DFT results

When protactinium oxytribromide in C2/m is calculated with r2SCAN+rVV10 shifted to the HSE06 gap, the refractive index at long wavelengths is 2.07, the electronic permittivity is 4.28, the refractive index at 589 nm is 2.17, the birefringence at long wavelengths is 0.245, the birefringence at 589 nm is 0.287 and the Abbe number is 13. When KTl2PaF8 in I-4m2 is calculated with r2SCAN shifted to the HSE06 gap, the refractive index at long wavelengths is 1.68, the electronic permittivity is 2.81, the refractive index at 589 nm is 1.71, the birefringence at long wavelengths is 0.006, the birefringence at 589 nm is 0.007 and the Abbe number is 31. When Ba2ScWO6 in R-3m is calculated with r2SCAN+U shifted to the HSE06 gap, the refractive index at long wavelengths is 2.42, the electronic permittivity is 5.84, the refractive index at 589 nm is 2.08, the birefringence at long wavelengths is 0.109, the birefringence at 589 nm is 0.136 and the onset of direct absorption at 1 per μm is 1.18 eV. When Fr3AuS2 in R-3c is calculated with r2SCAN+rVV10 shifted to the HSE06 gap, the refractive index at long wavelengths is 2.01, the electronic permittivity is 4.02, the refractive index at 589 nm is 2.10, the birefringence at long wavelengths is 0.211, the birefringence at 589 nm is 0.258 and the onset of direct absorption at 1 per μm is 3.34 eV.